Crystal; Space group; Case; Functional; Remark; Formation energy from the elements [eV/atom]
intermetallic WCrFe; No. 74; -; r2SCAN; -; 0.29
titanium gallium oxide (Ti6Ga2O); No. 225; -; vdW-DF-cx; doubtful: it includes the strain energy of another functional's geometry; -0.98
MgTiIrGa; F-43m; -; PBEsol; -; -0.57
KTlCdSnTe4; No. 23; -; LDA; doubtful: it includes the strain energy of another functional's geometry; -0.40
carbon dioxide; No. 136; -; rVV10; -; -1.44
Na2TlPO4; No. 121; -; BLYP; doubtful: it includes the strain energy of another functional's geometry; -1.98
Cs2Rb2Hg2PAs; No. 6; -; LDA; doubtful: it includes the strain energy of another functional's geometry; -0.31
SiSb2Te4; R3m; R3m order with 10% unlike pairs; rev-vdW-DF2; -; -0.01
Sc2CF2; No. 166; -; SevenNet-0+D3(BJ) (machine-learned potential); -; -2.46
RbNaCuP; P21/m; -; HSE06; -; -0.37
magnesium ytterbium tungsten oxide (Mg2YbWO6); No. 146; -; r2SCAN; -; -3.01
SrPbF6; R-3; -; SevenNet-0 (machine-learned potential); -; -2.68
hafnium niobium chromium nitride (HfNbCrN3); No. 15; -; PBEsol; -; -1.17
magnesium manganese oxide (MgMnO3); No. 63; -; PBEsol; not the ground state; -2.00
intermetallic Au3Ga; No. 71; -; SCAN+rVV10; doubtful: it includes the strain energy of another functional's geometry; -0.10
Co2ZrSi2; I4/mmm; -; HSE06; -; -0.68
MgVCo4Ga2; P4/mmm; -; LAK; doubtful: it includes the strain energy of another functional's geometry; -0.07
scandium hafnium oxide (Sc2Hf2O7); No. 227; -; PBEsol; -; -3.45
PbPtO4; I41md; -; TM; -; -0.72
ThSF2; No. 59; -; SCAN; -; -3.68
LiNbRhIn; F-43m; -; MACE-MPA-0 (machine-learned potential); -; -0.36
WNi3; P63/mmc; -; WC; doubtful: it includes the strain energy of another functional's geometry; -0.06
ordered Li3As0.5Sb0.5; No. 187; -; WC; -; -0.68
CaCuSbTe3; P21/m; -; MACE-MPA-0 (machine-learned potential); doubtful: it relaxed to a cell whose proportions differ from the given one's by over 8%; -0.58
intermetallic Ni6AgAl2; No. 69; -; HSE06; doubtful: it relaxed to a cell whose proportions differ from the given one's by over 8%; -0.13
bismuth niobate; No. 15; -; SevenNet-0+D3(BJ) (machine-learned potential); -; -2.13
GaSH; P1; -; PET-OMat-S (machine-learned potential); doubtful: it includes the strain energy of another functional's geometry; -0.44
LiAu4; Immm; -; rVV10; doubtful: it includes the strain energy of another functional's geometry; -0.23
C3H3ClN2O3; No. 11; -; HSE06+D3(BJ); doubtful: it includes the strain energy of another functional's geometry; -0.13
ZrGe2SSe5; No. 8; -; r2SCAN+D3(BJ); -; -0.59
Ni9GaGe2; I4/mmm; I4/mmm order with 67% unlike pairs; N12; doubtful: it includes the strain energy of another functional's geometry; -0.43
intermetallic TaZnGa2; No. 123; -; WC; doubtful: it includes the strain energy of another functional's geometry; -0.10